With DFT-PBEsol, we obtain for the (111) face of cubic Al2Ti [Fm-3m] (film 14.2 angstroms in thickness) (remark: doubtful: the cells may differ in a second way, such as a distortion that only some of them made, so their differences needn't come from the stated change) a surface energy of 0.41 J/m2.
Calculations on the (100) surface of Ta5NbC6 [C2/m] (14.2 Å film) with PET-OMAD-S (machine-learned potential) yield a surface energy of 3.47 J/m2.
Calculations on the (0001) face of hexagonal trirubidium antimonide (film 16.7 angstroms in thickness) with PW91 (remark: doubtful: it includes the strain energy of another functional's geometry) yield a surface energy of 0.22 J/m2.
Calculations on the (11-20) surface of Nb2CN [P3m1] (6.5 Å film) with DFT-PBE (remark: doubtful: it includes the strain energy of another functional's geometry) yield a surface energy of 1.48 J/m2.